compound & space group & system & method & remark & result \\
\hline
trigonal Nb$_2$W$_2$TiC$_5$ & P3m1 & - & DFT-PBEsol & - & cell volume per atom 10.7 Å^3/atom \\
α-bismuth oxide & - & under 10 GPa pressure & DFT (r2SCAN) & without LO-TO splitting & maximum zone-center phonon frequency (no LO-TO splitting) 566 1/cm \\
hexagonal Zr$_6$ZnP$_2$ & P$\bar{6}$2m & - & MS2 & - & calculated VBM–CBM gap 0.00 eV \\
ZrRuAg2 & I4/mmm & - & DFT (r2SCAN) & - & D$_{calc}$ 10.02 g/cc; mean nearest-neighbour (NN) spacing 2.703 Å; lattice parameter along the a axis 3.822 Å; c-axis length 9.259 Å; average distance from the Ru site to its 12 nearest neighbors 2.902 Å \\